crystal  case  method  remark  ¹¹B isotropic HFCC [MHz]  b(¹¹B) (A∥ = a + 2b) [MHz]  C$_Q$(¹¹B) [MHz]  Voronoi spin population of the atom [electrons]
zincblende BN  B-site vacancy, charge -2, spin 1/2, about C3v symmetry, nucleus: B with 4 N at 1.52 to 1.59 Å, 1.52 Å from the atom with the most spin, mean of 3 alike  PBEsol on HSE06 geometries  not a gapped ground state in this method  -10.2  1.93  0.57  0.000